Computed values

NiAg intermetallic (P6̄m2, hexagonal) by PET-OMat-S (machine-learned potential) → bulk modulus B_0 129 GPa
ordered ZnS₀.₂₅Se₀.₅Te₀.₂₅ (P3m1, trigonal), +2.4% biaxial strain in the (0001) plane by revPBE → harmonic mean of the directional hole effective masses 0.291 m₀
MgCd2S3 (P63mc), -1% biaxial strain in the (10-10) plane by PBE → volume per atom 24.8 Å3/atom
rhenium tungsten sulfide (ReWS₄) (Pm, monoclinic), +3% uniaxial strain along [100] by PBE+D3(BJ) → calculated VBM–CBM gap 0.00 eV
GeSi2O6 (C222), +1.6% biaxial strain in the (001) plane by PBEsol → volume per atom 14.7 Å3/atom
potassium lanthanum iridium oxide (KLaIrO₄) (I4mm, tetragonal) by PBEsol → formation energy -1.92 eV per atom
MgLi2 (Fd-3m), +1% biaxial strain in the (001) plane by LDA → density of states within about 0.2 eV of the Fermi energy 0.525 states/eV per atom, strain energy 0.666 meV/atom, average of the two in-plane principal stresses (tension taken as positive) 0.536 GPa
TiSiC₂ (P3m1, trigonal) by WC → calculated VBM–CBM gap 1.11 eV